First-principles data

DFT (LDA) gives a Bi_Cd center in Na2CdPb (F-43m) (1 of 8 replaced) (remark: doubtful: it includes the strain energy of another functional's geometry) a substitutional energy of 0.3 eV.
vdW-DF gives a Nb_W center in cubic sodium tungstate (1 of 4 replaced) (remark: doubtful: it includes the strain energy of another functional's geometry) a substitutional energy of 1.4 eV.
MS2 predicts that a Nb_Mo center in WMoGeSi3 (P4mm) (1 of 4 replaced) (remark: doubtful: it includes the strain energy of another functional's geometry) has a substitutional energy of 0.0 eV.
PET-MAD-S 1.6+D3(BJ) (machine-learned potential) predicts that an I_Se center in zinc selenide (I-4m2) ((001)-oriented, in-plane biaxial strain of -1%, 1 of 16 sites doped) has a substitutional energy of 0.8 eV.
r²SCAN+rVV10 gives a Ga_Sn center in SnGeSiN4 (P21/m) (1 of 4 replaced) (remark: doubtful: it includes the strain energy of another functional's geometry) a substitutional energy of -0.2 eV.
DFT (r2SCAN) predicts that Bi substituting for Te in NaAlSTe (Pmm2) (1 in 8) has a substitutional energy of 1.4 eV.
PET-MAD-S 1.6 (machine-learned potential) predicts that Ga substituting for Si in ZnSiN2 (R3m) (under -1.6% of biaxial strain in the (0001) plane (on the ordered crystal's own axes), 1 in 7) has a substitutional energy of 1.3 eV.
DFT-PBE gives a S_N center in Ti4C3N (Pm-3m) (1 of 4 replaced) (remark: doubtful: it includes the strain energy of another functional's geometry) a substitutional energy of 2.0 eV.
DFT (LDA) predicts that an As_S center (next to 1 Be and 3 Zn) in Mg2BeZn2S5 (R3m) (1 of 20 replaced) (remark: doubtful: it includes the strain energy of another functional's geometry) has a substitutional energy of 3.2 eV.
PET-MAD-S 1.6 (machine-learned potential) predicts that a P_C center in Hf3CN2 (P-3m1) (1 of 4 replaced) has a substitutional energy of 1.6 eV.